First-principles data

At the DD-PBE0 on HSE06 geometries level, a copper–gallium defect pair (Cuᵢ–Ga_Al) in α-aluminium oxide [R-3c, no. 167] (charge 0, spin 1/2, about C3 symmetry, nucleus: Ga with 3 O at 1.91 to 1.92 Å and 1 Cu at 2.10 Å, part of the defect and with the most spin) (remark: this charge is never the stable one; the isotropic part lacks core polarization) shows an isotropic ⁶⁹Ga hyperfine coupling a of 6006 MHz and an axial ⁶⁹Ga hyperfine coupling b (A∥ = a + 2b) of 55.1 MHz.

At the r2SCAN meta-GGA level, a Ga atom (bonded to 4 O; 2.55 Å from the defect) at interstitial H (charge -1; as H on metal; nearest metals Zn at 1.6 Å, Zn at 1.8 Å, Ga at 2.5 Å, Zn at 3.1 Å and In at 3.2 Å) in amorphous mixed oxide of indium, gallium and zinc in the atomic proportions 1:3:6 (remark: such values missed their lab check; a learned potential made the glass; usually not the lowest form at this charge) shows a quadrupole coupling C_Q of ⁷¹Ga of -19.6 MHz and a field-gradient asymmetry η of 0.40.